Simulation summary

| formula | space group | system | theory | remark | result |
|---|---|---|---|---|---|
| VWSn | I4/mmm | (101) face, 12.5 Å film | r2SCAN+SOC | - | D(E) averaged from about 0.2 eV below to about 0.2 eV above E_F 0.847 states/eV per atom |
| ordered SnS1.5Se0.5 | - | Sb at the Se position (Sb_Se) in a sheet, 1 in 6 | r2SCAN meta-GGA | - | a 7.440 Å; unit cell dimension b 12.87 Å; height difference Δz between the highest and lowest atoms 3.616 Å; average nearest-neighbor distance at the 3-coordinate dopant site 2.957 Å; relative change in area per atom 0.354 % |
| GdPt2In | P63/mmc | (10-10) surface, 7.9 Å film | r2SCAN meta-GGA | doubtful: it includes the strain energy of another functional's geometry | surface energy per unit area 1.6 J m-2 |
| SrRhO6At | P312 | - | PET-MAD-S 1.6 (machine-learned potential) | - | bulk elastic modulus 92 GPa |
| LiCl2 | P-1 | neutral antisite Cl on the Li sublattice (Cl_Li), 24-atom cell | DFT (PBEsol) | - | average outward displacement of the defect's nearest neighbors 0.165 Å; largest displacement magnitude among host-lattice atoms 0.346 Å |
| B2 WMo | Pm-3m | Ta substituting for W, 1 in 16 | PET-OMAD-S (machine-learned potential) | - | substitution energy E_sub -0.5 eV |
| HCdOF | - | (010) thin film, about 11 Å thick (on the ordered crystal's own axes) | HSE06 hybrid DFT | - | computed lowest direct bandgap 3.848 eV |
| Ga5Ge | Cmmm | (010) surface, 17.9 Å film | PET-MAD-S 1.6 (machine-learned potential) | - | surface energy per unit area 0.6 J m-2 |
| Ca2Pd2In3 | C2/m | (001) face, 13.6 Å film | r2SCAN meta-GGA | - | computed energy band gap 0.0 eV |
| Zr5BN4 | I4/m | Ta at the Zr position (Ta_Zr) (next to 1 B and 5 N), 1 in 15 | DFT-LDA | doubtful: it includes the strain energy of another functional's geometry | substitution energy E_sub 1.4 eV |
| BaPd2Au4 | I4/mmm | - | DFT (PBEsol) | - | elastic modulus C33 194.9 GPa; elastic modulus C44 32.24 GPa; Poisson's ratio from the Hill-averaged bulk and shear moduli 0.363; longitudinal wave speed c_L in a polycrystal 3.459 km/s; S-wave velocity of the polycrystalline material 1.603 km/s; elastic Debye temperature θ_D 200.7 K |
| YScAl2N4 | P2/m | Mg at the Sc position (Mg_Sc), 1 in 4 | MACE-MPA-0 (machine-learned potential) | - | substitution energy E_sub 1.9 eV |
| Ca2Pd3AuSi4 | P-4m2 | - | DFT-LDA | - | D(E) averaged from about 0.4 eV below to about 0.4 eV above E_F 0.476 states/eV per atom |
| MgCd2Zn3Te6 | Pmm2 | - | SOGGA11-X | - | computed largest gap near E_F 3.551 eV; computed highest occupied to lowest unoccupied eigenvalue gap 3.551 eV |
| Ti2NbRu6Al3 | C2/m | neutral Al vacancy (V_Al) (site 2 of 2), 24-atom cell, from the pure elements | r2SCAN meta-GGA | - | ΔE_f 5.2 eV |
| K2CaSn2S4 | C2/m | (010) face, 8.1 Å film | HSE06 hybrid DFT | - | surface energy per unit area 0.3 J m-2 |
| InGa4AlP6 | Pmm2 | Si at the Ga position (Si_Ga) (site 2 of 4), 1 in 8 | HSE06 hybrid DFT | - | computed largest gap near E_F 1.671 eV; computed highest occupied to lowest unoccupied eigenvalue gap 0.000 eV |
| SnH2F2 | P21 | sheet, 2 layers | DFT-LDA | - | effective mass of electrons 1.47 m_0 |
| CuInCl4 | I-4 | neutral Cu vacancy (V_Cu), 30-atom cell | WC | - | total spin magnetic moment of the cell 1 μ_B; maximum spin magnetic moment on a single atom 0.178 μ_B |
| BaMgCu | P4/nmm | (101) face, 7.8 Å film | DFT (PBEsol) | - | surface energy per unit area 0.6 J m-2 |
| TaCoNiSi3 | R3m | In at the Si position (In_Si) (next to 3 Co and 1 Ni), 1 in 12 | DFT-LDA | - | D(E) averaged from about 0.4 eV below to about 0.4 eV above E_F 0.249 states/eV per atom |
| BaCaAu2Bi2 | C2/m | - | r2SCAN meta-GGA | - | average volume per atom 30 Å^3/atom |
| NbPd2 | I4/mmm | (110) face, 11.8 Å film | HSEsol | - | D(E) averaged from about 0.2 eV below to about 0.2 eV above E_F 0.500 states/eV per atom |
| TiAu2Al | Fm-3m | (110) surface, 6.8 Å film | HSE06 hybrid DFT | doubtful: it includes the strain energy of another functional's geometry | surface energy per unit area 1.4 J m-2 |